First-principles data

* ZnGeAsP [I212121]: r2SCAN Debye average elastic wave velocity (v_m) 3.53 km/s, maximum speed of sound in any direction 5.80 km/s, min. single-crystal sound speed (all directions) 2.65 km/s, characteristic acoustic impedance of the polycrystalline material 26.1 MRayl, κ_min (Cahill, 300 K) 0.78 W/(m K)
* In₄Sb₃Se (101) surface [No. 121]: r2SCAN+rVV10 electron work function 4.27 eV
* AuGaSe₂ [No. 9]: rev-vdW-DF2 (remark: with spin-orbit coupling) energy above the convex hull of competing phases 47 meV/atom
* Au₂BGaS₄ [No. 82]: r2SCAN+rVV10 formation enthalpy -0.29 eV atom⁻¹